Calculated properties

HSE06 on r2SCAN geometries predicts that an In atom (bonded to 5 O; 2.91 Å from the defect) at interstitial H (charge -1; as a hydroxyl; nearest metals Zn at 2.4 Å, Ga at 2.6 Å, In at 2.6 Å, In at 2.9 Å and Zn at 3.2 Å) in a-InGaZnO4 (remark: such values missed their lab check, which had only other elements; a learned potential made the glass; it may ionize in a larger cell; metals trap two of the electrons, and in HSE06 such forms are almost never as stable as charge +1; includes a lasting rearrangement of the glass) has a quadrupole coupling C_Q of ¹¹⁵In of 269 MHz.